DFT results

optB88-vdW//r2SCAN+rVV10 predicts that the reaction HfCp2Me2 → Hf(C5H5)2Me* + Me* (HfCp2Me2 = bis(cyclopentadienyl)dimethylhafnium) on a-TiO2 with an OH site density of 4.1 sites/nm² (slab cell with a surface area of 1.46 nm²) (remark: not checked against measurements; one patch of a glass that a learned potential made) has a reaction energy (from the separated reactants to the adsorbed products) of -1.65 eV. r2SCAN+rVV10//rev-vdW-DF2 gives the elementary step CH3C(CH2)CH3* + * → CH3C(CH)CH3* + H* on Ru(10-11) (remark: not checked against measurements) a reaction energy (each species adsorbed separately) of -0.48 eV. RPBE//r2SCAN+rVV10 predicts that the reaction SiH2(NEt2)2 → SiH(NEt2)2* + H* (SiH2(NEt2)2 = bis(diethylamino)silane) on bare W(110) (1.13 nm² cell) (remark: not checked against measurements) has a reaction energy (from the separated reactants to the adsorbed products) of -1.67 eV. RPBE//rev-vdW-DF2 predicts that the decomposition of surface-bound CHCHCC to surface-bound C2H2 and C2 on silicon-terminated CoSi2(111) (remark: not checked against measurements) has a reaction energy (each species adsorbed separately) of 0.17 eV.